Simulation summary

Ce2AcNpO8 in Pmmm; DFT-r2SCAN; modulus of the Np atomic spin moment with SO coupling 1.67 μB
Mn-Pt compound MnPt3 in Cmmm, orthorhombic; DFT-r2SCAN; modulus of the Mn atomic spin moment with SO coupling 4.12 μB